crystal  space group  system  method  net spin magnetisation per cell [μ_B]  maximum local spin moment [μ_B]
rhombohedral NiPbF6  R-3  bismuth substitutional on lead, 1/4 substitution  DFT (r2SCAN)  9  1.867